Calculated properties

* a-InGaZnO4 cooled at a rate of 3 × 10¹² K/s, O atom (of a hydroxyl; neighbours In at 2.19 Å (which has 6 O), In at 2.21 Å (6 O), In at 2.26 Å (6 O); H at 1.021 Å; 1.02 Å from the defect) at interstitial H (charge +1; as a hydroxyl; nearest metals Ga at 2.5 Å, Ga at 2.6 Å, In at 2.6 Å, In at 2.7 Å and In at 2.7 Å), 1 eV broadening applied, energy calibrant: measured ZnO peak: LAK with a full core hole on r2SCAN geometries (remark: not checked against measurements; a learned potential made the glass) O K-edge absorption intensity at the top of peak 1 of 2 (as a cross section) 0.65 Mb, maximum cross-section σ_max of O K-edge absorption peak 2 of 2 1.36 Mb